Computed values

1. CsFeAlH6 [P-3m1, trigonal]: r2SCAN+rVV10 net magnetic moment μ 0.0 μ_B/atom
2. BaGaON [Cmce, orthorhombic]: r2SCAN meta-GGA net magnetic moment μ 0.0 μ_B/atom
3. NaAg3Sc4S8 [R-3m, rhombohedral]: r2SCAN meta-GGA net magnetic moment μ 0.0 μ_B/atom
4. HfSnTe3 [Fddd]: r2SCAN meta-GGA net magnetic moment μ 0.0 μ_B/atom
5. Sr2YbNb4O8Te [P21/m]: DFT (PBEsol) net magnetic moment μ 0.0 μ_B/atom
6. PrBr2 [I4/mmm]: rev-vdW-DF2 (remark: 4f moments left out) net magnetic moment μ 0.0 μ_B/atom
7. dititanium oxide (Ti2O) [Pbcn, orthorhombic]: r2SCAN meta-GGA net magnetic moment μ 0.0 μ_B/atom
8. BaZnO2 [Pbca]: r2SCAN+rVV10 net magnetic moment μ 0.0 μ_B/atom